Crystal; Symmetry; System; Theory; Result; lab value
Pb2SSe; P3m1; -; PBEsol; volume 27.4 A^3/atom; -
Sc3CuS3Se2; P-62m; -; PBE; bulk modulus 45 GPa; -
(110)-oriented RhCoAl2 surface; P4/mmm; 8.3 Å thick film; PBE; "mean nearest-neighbour distance 2.476 Å; vertical distance between the film's topmost and bottommost nuclei 6.354 Å; shortest interatomic contact 2.400 Å"; -
ZrO2; Pca21; -; HSE06@PBE; "calculated widest DOS gap near the Fermi level EF 5.887 eV; calculated HOMO-LUMO gap 5.887 eV"; ZrO2 (phase not stated): band gap = 5.6 eV (nominal reported gap)